DFT results

PBE+D3 run on CaCdCl4 (space group C2/m), sheet, 1 layer finished: formation energy from the elements = -1.88 eV atom⁻¹
DFT (r2SCAN) run on SnGe2S5O (space group P1) finished: formation energy from the elements = -0.55 eV atom⁻¹